1. zinc metaphosphate [C2/c], +2.25% shear, axes [001] and [010]: PBE calculated band gap 4.65 eV
2. sodium ferrate(V) [Pmn2_1], biaxially strained by +0.8% in the (001) plane: mBJ calculated band gap 2.19 eV
3. α-PbF2 [Pnma], +1.2% biaxial strain in the (001) plane: GLLB-SC calculated band gap 6.99 eV [expt.: unstrained PbF2 (cubic, Fm-3m): band gap 5.0 eV]
4. ditantalum pentoxide [Cm], +1.5% uniaxial strain parallel to [001]: HSE06@PBE calculated band gap 4.87 eV [expt.: unstrained Ta2O5 (phase not stated): band gap 4.2 eV (300 K)]